{"compound": "NiSi", "space_group": "Pnma", "system": "free-standing 0.64 nm diameter [100] nanowire, 14 atoms per repeat, as Ni7Si7, 300 K, current along the wire", "method": "PBEsol on rescaled r²SCAN geometries", "remark": "not checked against measurements; partly reconstructed from the ideal cut; functionals differ widely on its moments", "G_ball [G₀]": 1.96, "specific ballistic conductance G_b/A [×10¹⁵ S/m²]": 0.469, "ballistic conductance per area normalized to the bulk value": 0.716, "σ/σ_bulk (same constant τ)": 0.190}
{"compound": "one iridium atom incorporated on the scandium sublattice of Al₃Sc at 0.2 Å below the Al/Sc-terminated (111) face", "method": "rev-vdW-DF2", "vertical offset of Ir above the highest atoms of the clean substrate [Å]": -0.67, "Ir offset from the lattice site [Å]": 0.47, "distance from the iridium atom to its nearest aluminum neighbor [Å]": 2.47, "Ir Bader charge [e]": -2.99, "maximum host-atom displacement Δr_max [Å]": 0.12}